First-principles data

According to ωB97X-D3(BJ), gaseous Sn(SiH3)⁻ (triplet, anion of: (silyl)tin) has a Sn–Si interatomic distance of 2.596 Å. At the ωB97X-D3(BJ) level, gaseous Sn(SiH3) (name: (silyl)tin) shows a Sn–Si interatomic distance of 2.593 Å. At the ωB97X-D3(BJ) level, gaseous Sn(SiH3)4 (name: tetrakis(silyl)tin) shows a centre-to-ligand Sn–Si distance of 2.529 Å, a smallest ∠(Si–Sn–Si) of 109 deg and a maximum bond angle θ(Si-Sn-Si) of 110 deg.